Simulation summary

Formula, Space group, System, Functional, Lowest q = 0 optical phonon frequency ν_opt (minus sign if imaginary) [cm^-1]
CdHgZn2Se4, Cm, +1% uniaxial strain along [100], DFT-HSE06, 28.97